Simulation summary

We ran r2SCAN with spin–orbit coupling on mobile electrons in ZnSnAs2 (zinc tin arsenide) in No. 160 (remark: The undoped crystal's own electrons and holes change the coefficient by 10 μV/K or more up to 10¹⁹ per cm³ at 300 K, up to 10²⁰ at 600 K and up to 10²⁰ at 900 K, and the second set's often at heavier doping and lower temperature too. Those values hang on the gap, and on giving electrons and holes the same relaxation time. r2SCAN usually makes a gap too narrow. HSE06 gives these bands a gap of 0.04 eV) and found that its Seebeck coefficient at room temperature and a carrier concentration of 1e+18 cm⁻³ is -101 μV K⁻¹, its Seebeck coefficient at room temperature and a carrier concentration of 1e+19 cm⁻³ is -195 μV K⁻¹, its Seebeck coefficient at room temperature and a carrier concentration of 1e+20 cm⁻³ is -95 μV K⁻¹ and its Seebeck coefficient at room temperature and a carrier concentration of 1e+21 cm⁻³ is -24 μV K⁻¹.
We ran r2SCAN with spin–orbit coupling on p-type conduction in BaGaAsO in No. 186 and found that its Seebeck coefficient at room temperature and a carrier concentration of 1e+18 cm⁻³ is 392 μV K⁻¹, its Seebeck coefficient at room temperature and a carrier concentration of 1e+19 cm⁻³ is 208 μV K⁻¹, its Seebeck coefficient at room temperature and a carrier concentration of 1e+20 cm⁻³ is 97 μV K⁻¹ and its Seebeck coefficient at room temperature and a carrier concentration of 1e+21 cm⁻³ is 44 μV K⁻¹.
When p-type conduction in MoO3 (molybdenum trioxide) in No. 129 is calculated with r2SCAN with spin–orbit coupling (remark: The undoped crystal's own electrons and holes change the coefficient by 10 μV/K or more up to 10²⁰ per cm³ at 300 K, up to 10²⁰ at 600 K and up to 10²¹ at 900 K, and the second set's often at heavier doping and lower temperature too. Those values, of which some even have their sign reversed, hang on the gap, and on giving electrons and holes the same relaxation time. r2SCAN usually makes a gap too narrow. HSE06 gives these bands a gap of 0.82 eV), the Seebeck coefficient at room temperature and a carrier concentration of 1e+18 cm⁻³ is -185 μV K⁻¹, the Seebeck coefficient at room temperature and a carrier concentration of 1e+19 cm⁻³ is -108 μV K⁻¹, the Seebeck coefficient at room temperature and a carrier concentration of 1e+20 cm⁻³ is 219 μV K⁻¹ and the Seebeck coefficient at room temperature and a carrier concentration of 1e+21 cm⁻³ is 73 μV K⁻¹.
We ran r2SCAN with spin–orbit coupling on mobile electrons in CuGa3P2Se2 in No. 115 (remark: The undoped crystal's own electrons and holes change the coefficient by 10 μV/K or more up to 10¹⁸ per cm³ at 900 K, and the second set's often at heavier doping and lower temperature too. Those values hang on the gap, and on giving electrons and holes the same relaxation time. r2SCAN usually makes a gap too narrow. HSE06 gives these bands a gap of 1.53 eV) and found that its Seebeck coefficient at room temperature and a carrier concentration of 1e+18 cm⁻³ is -279 μV K⁻¹, its Seebeck coefficient at room temperature and a carrier concentration of 1e+19 cm⁻³ is -154 μV K⁻¹ and its Seebeck coefficient at room temperature and a carrier concentration of 1e+20 cm⁻³ is -62 μV K⁻¹.
We ran r2SCAN with spin–orbit coupling on p-type conduction in YBS3 in No. 14 and found that its Seebeck coefficient at room temperature and a carrier concentration of 1e+18 cm⁻³ is 612 μV K⁻¹, its Seebeck coefficient at room temperature and a carrier concentration of 1e+19 cm⁻³ is 414 μV K⁻¹, its Seebeck coefficient at room temperature and a carrier concentration of 1e+20 cm⁻³ is 222 μV K⁻¹ and its Seebeck coefficient at room temperature and a carrier concentration of 1e+21 cm⁻³ is 77 μV K⁻¹.
We ran r2SCAN with spin–orbit coupling on mobile electrons in TlDyTe2 in No. 166 (remark: The undoped crystal's own electrons and holes change the coefficient by 10 μV/K or more up to 10¹⁸ per cm³ at 600 K and up to 10¹⁹ at 900 K, and the second set's often at heavier doping and lower temperature too. Those values hang on the gap, and on giving electrons and holes the same relaxation time. r2SCAN usually makes a gap too narrow. In the DFT code and without spin-orbit coupling, HSE06 gives these bands a gap of 0.95 eV) and found that its Seebeck coefficient at room temperature and a carrier concentration of 1e+18 cm⁻³ is -621 μV K⁻¹, its Seebeck coefficient at room temperature and a carrier concentration of 1e+19 cm⁻³ is -423 μV K⁻¹, its Seebeck coefficient at room temperature and a carrier concentration of 1e+20 cm⁻³ is -228 μV K⁻¹ and its Seebeck coefficient at room temperature and a carrier concentration of 1e+21 cm⁻³ is -59 μV K⁻¹.
When electrons in Rb2Se3 in Cmc21 is calculated with HSE06 with spin–orbit coupling, the Seebeck coefficient at room temperature and a carrier concentration of 1e+18 cm⁻³ is -464 μV K⁻¹, the Seebeck coefficient at room temperature and a carrier concentration of 1e+19 cm⁻³ is -269 μV K⁻¹, the Seebeck coefficient at room temperature and a carrier concentration of 1e+20 cm⁻³ is -104 μV K⁻¹ and the Seebeck coefficient at room temperature and a carrier concentration of 1e+21 cm⁻³ is -18 μV K⁻¹.
We ran r2SCAN with spin–orbit coupling on p-type conduction in BaY2Si3O10 in No. 11 (remark: The holes are so heavy that they may hop rather than move in bands, which the calculation assumes) and found that its Seebeck coefficient at room temperature and a carrier concentration of 1e+18 cm⁻³ is 721 μV K⁻¹, its Seebeck coefficient at room temperature and a carrier concentration of 1e+19 cm⁻³ is 523 μV K⁻¹, its Seebeck coefficient at room temperature and a carrier concentration of 1e+20 cm⁻³ is 325 μV K⁻¹ and its Seebeck coefficient at room temperature and a carrier concentration of 1e+21 cm⁻³ is 130 μV K⁻¹.
We ran r2SCAN with spin–orbit coupling on p-type conduction in LiAsSe2 in No. 9 (remark: The undoped crystal's own electrons and holes change the coefficient by 10 μV/K or more up to 10¹⁹ per cm³ at 900 K, and the second set's often at heavier doping and lower temperature too. Those values, of which some even have their sign reversed, hang on the gap, and on giving electrons and holes the same relaxation time. r2SCAN usually makes a gap too narrow. HSE06 gives these bands a gap of 1.21 eV) and found that its Seebeck coefficient at room temperature and a carrier concentration of 1e+18 cm⁻³ is 572 μV K⁻¹, its Seebeck coefficient at room temperature and a carrier concentration of 1e+19 cm⁻³ is 376 μV K⁻¹, its Seebeck coefficient at room temperature and a carrier concentration of 1e+20 cm⁻³ is 194 μV K⁻¹ and its Seebeck coefficient at room temperature and a carrier concentration of 1e+21 cm⁻³ is 71 μV K⁻¹.
We ran r2SCAN with spin–orbit coupling on mobile electrons in Ba2WO5 in No. 62 and found that its Seebeck coefficient at room temperature and a carrier concentration of 1e+18 cm⁻³ is -675 μV K⁻¹, its Seebeck coefficient at room temperature and a carrier concentration of 1e+19 cm⁻³ is -476 μV K⁻¹, its Seebeck coefficient at room temperature and a carrier concentration of 1e+20 cm⁻³ is -278 μV K⁻¹ and its Seebeck coefficient at room temperature and a carrier concentration of 1e+21 cm⁻³ is -82 μV K⁻¹.
When p-type conduction in KMnO4 (potassium permanganate) in No. 62 is calculated with HSE06 with spin–orbit coupling (remark: The holes are so heavy that they may hop rather than move in bands, which the calculation assumes), the Seebeck coefficient at room temperature and a carrier concentration of 1e+18 cm⁻³ is 739 μV K⁻¹, the Seebeck coefficient at room temperature and a carrier concentration of 1e+19 cm⁻³ is 541 μV K⁻¹, the Seebeck coefficient at room temperature and a carrier concentration of 1e+20 cm⁻³ is 343 μV K⁻¹ and the Seebeck coefficient at room temperature and a carrier concentration of 1e+21 cm⁻³ is 150 μV K⁻¹.
We ran r2SCAN with spin–orbit coupling on p-type conduction in Ag2B2SeS3 in No. 5 and found that its Seebeck coefficient at room temperature and a carrier concentration of 1e+18 cm⁻³ is 519 μV K⁻¹, its Seebeck coefficient at room temperature and a carrier concentration of 1e+19 cm⁻³ is 330 μV K⁻¹, its Seebeck coefficient at room temperature and a carrier concentration of 1e+20 cm⁻³ is 192 μV K⁻¹ and its Seebeck coefficient at room temperature and a carrier concentration of 1e+21 cm⁻³ is 102 μV K⁻¹.